Computed values

| compound | space group | system | method | remark | work function [eV] |
|---|---|---|---|---|---|
| orthorhombic WNb | Cmmm | (010) surface, 6.8 Å film | r²SCAN+rVV10 | - | 4.83 |
| Y3CuAl5 | P-62m | (10-10) surface, 12.0 Å film | DFT-r2SCAN | - | 3.37 |
| TiSi2-type Al2Ru | - | (100) surface, 10.6 Å film | DFT-HSE06 | - | 4.61 |
| Al3Dy | - | (111)-oriented film, about 7 Å thick | DFT-PBEsol | - | 3.83 |
| trigonal Sn2Ir2Mg | P-3m1 | (11-20) surface, 8.9 Å film | TM | - | 4.35 |
| tetragonal SnWV | I4/mmm | (101) surface, 12.5 Å film | DFT-HSE06 | - | 3.84 |
| monoclinic V5Se2S2 | C2/m | (001) surface, 19.3 Å film | r²SCAN+D3(BJ) | - | 3.72 |
| tetragonal Au3Hf2 | P4/nmm | (100) surface, 3.5 Å film | TM | - | 4.15 |
| Sr2Ni3 | - | (100) film, about 8 Å thick, with Ba for the outermost Sr | DFT-HSE06 | doubtful: the cells may be in different spin or electronic states, so their differences needn't come from the stated change | 2.18 |
| YPt4Ge | - | (001) film, about 14 Å thick (on the ordered crystal's own axes), with La for the outermost Y | DFT-HSE06 | - | 3.21 |
| hexagonal ordered Nb2BSn0.5Ge0.5 | P-6m2 | (11-20) surface, 8.2 Å film | DFT-HSE06 | - | 3.92 |
| Zr2TaMoC4 | R3m | (11-20) surface, 6.4 Å film | HISS | - | 3.54 |
| Pd4Sc3Mg2 | - | (0001)-oriented film, about 9 Å thick (on the ordered crystal's own axes), with Zr for the outermost Sc | DFT-r2SCAN | - | 2.71 |
| monoclinic Al3Ga2Ag | C2/m | (010) surface, 8.7 Å film | DFT (LDA) | - | 4.04 |
| cubic SnRu | Pm-3m | (110) surface, 18.1 Å film | r²SCAN+SOC | doubtful | 4.61 |
| tetragonal Cu4Au5Ge | P4/mmm | (101) surface, 12.2 Å film | vdW-DF | - | 4.41 |